Compound & Symmetry & System & Theory & Remark & Result \\
\hline
AlN & - & aluminum-site zirconium (ZrAl), total spin moment of 0 μB in the +1 charge state and 1 μB in the 0 charge state & r2SCAN meta-GGA & such values missed their lab check & reorganisation energy λ for q = +1, starting at the q = 0 equilibrium geometry 0.78 eV; Huang-Rhys parameter for charge state +1, from the relaxed geometry of charge state 0 16; ħω_eff, charge state q = +1, along the +1/0 configuration coordinate 41 meV; reorganisation energy λ for q = 0, starting at the q = +1 equilibrium geometry 0.73 eV; Huang-Rhys parameter for charge state 0, from the relaxed geometry of charge state +1 16; ħω_eff, charge state q = 0, along the +1/0 configuration coordinate 39 meV \\
bixbyite In2O3 & Ia-3 & vacancy of In, on the In site with 6 O neighbours at a mean 2.18 Å, net spin 1 μB at charge -2 and 0 μB at charge -3, in a metastable form at charge -2 & r2SCAN meta-GGA & one charge is never the lowest (negative U); the host also self-traps holes; such values missed their lab check & photoluminescence linewidth at 0 K for recombination of a valence-band hole with the defect in charge state -3 0.32 eV \\
Mo & - & iridium at a substitutional site (IrMo) & DFT (PBEsol) & this method missed its lab check & Ω$_{rel}$ -1.3 Å^3; slope of the defect formation energy versus biaxial strain in the (110) plane (tensile positive) 25 meV/%; dE_f/dε (uniaxial stress ∥ [100], tensile ε > 0) 11 meV/% \\
InAs (F-43m) with Te on 3.12% of the As sites (5.6×10²⁰ cm⁻³) & - & periodic array of neutral dopants, at the undoped r2SCAN+rVV10 lattice, no spin-orbit coupling & r2SCAN meta-GGA & the same calculation in HSE06 missed its lab check & calculated doping-induced change in the separation of the host-like conduction and valence band edges 0.033 eV \\